## monoclinic HfO2 [P21/c], F on O's site next to Sc on Hf's site, charge -1, spin 1/2, on the O site with 3 Hf at a mean 2.08 Å, about C1 symmetry, nucleus: Hf with 7 O at 2.04 to 2.24 Å, 3.54 Å from the atom with the most spin
HSE06 results
remark: hardly checked against measurements for such a metal; the orbital term is left out, and may be large; the isotropic part lacks core polarization
principal component of A(¹⁷⁷Hf) with the smallest absolute value: 11.1 MHz
intermediate-magnitude principal value of the ¹⁷⁷Hf hyperfine tensor: 12.0 MHz
largest-magnitude principal value of the ¹⁷⁷Hf hyperfine tensor: 12.3 MHz

## α-cristobalite SiO2(101) with 4.9 single silanols per nm², reaction O-H* + Cr(acac)3 → O-Cr(acac)2* + Hacac (first ligand exchange), 1.63 nm² cell
HSE06-D3(BJ)//r2SCAN+rVV10 results
remark: r2SCAN+rVV10 missed its lab check on barriers; the saddle may be that of another motion
activation energy with respect to the adsorbed reactant: 1.13 eV
reverse activation energy from the adsorbed products: 1.05 eV